Computed values

We ran r²SCAN-D4//ωB97X-D3(BJ) on the gas-phase ion-pair dissociation e⁻ + SiH3F → SiH3⁺ + F⁻ + e⁻ (remark: not checked against measurements) and found that its thermochemical threshold at 0 K is 11.30 eV.

When the gas-phase ion-pair process e⁻ + Nb(OH)3 → Nb(OH)2⁺ + OH⁻ + e⁻ is calculated with ωB97M-V//ωB97X-D3(BJ) (remark: not checked against measurements; a ground state's spin is unsure), the thermochemical threshold at 0 K is 9.82 eV.